[DFT-r2SCAN] SnGe4Se5 (C2/m): lattice constant a = 13.39 Å, lattice constant b = 4.028 Å, lattice constant c = 9.902 Å, density = 5.745 g/cm³, mean distance to the nearest neighbour = 2.761 Å, β of the conventional cell = 119.5 °
[DFT-r2SCAN] CoNiV2P4 (P-3m1): volume = 12.7 Å³/atom
[OFR2] Al7Ti (No. 225), -1% isotropic strain within the (001) plane: density of states within about 0.2 eV of the Fermi level = 0.626 states/eV per atom, energy relative to the unstrained cell = 1.654 meV/atom, mean in-plane stress, positive in tension = -1.415 GPa
[DFT-HSE06] HfCs2F4Br2 (No. 12): calculated smallest direct gap = 6.347 eV
[DFT (LDA)] RbAuCl4 (P21/c) (remark: doubtful): hole mass (harmonic mean over directions) = 2.174 m_e
[PET-OMat-S (machine-learned potential)] WBaP3 (No. 12): lowest optical phonon at the zone centre (negative if imaginary) = -43.20 cm⁻¹
[GLLB-SC] SrO2 (No. 15), +1.5% [010]/[001] shear strain (remark: doubtful: the differences between the cells may be largely numerical noise or rounding): mean electron effective mass = 1.36 m_e
[DFT-r2SCAN] Ni8Pd2CoMn (No. 2), +1.6% isotropic strain within the (001) plane: longest distance from Pd to its first shell of neighbours = 2.635 Å, strain normal to the (001) plane = -1.057 %